Simulation summary

| Compound | Space group | Theory | Remark | Highest phonon wavenumber at q = 0 (without LO–TO splitting) [cm^-1] |
|---|---|---|---|---|
| Li₂Ba₂ZrS₅ | C2/m | r2SCAN+D3(BJ) | without LO-TO splitting | 477 |